Simulation summary

Formula & System & Method & Remark & Free-surface segregation energy from a substitutional site in bulk NiAl (negative if bound) (solute on the NiAl fracture surface) [eV] \\
\hline
Ti substituting for Al at the coincidence interface of NiAl(110) with Ru(0001) & one solute atom per 0.93 nm², matched at 8:15 surface cells, rotated by 30°, Ru strained by -0.2% and -2.2% & r²SCAN & not checked against measurements; an idealized interface, with no sites tried inside the Ru; the conductor would break within itself first & -0.16 \\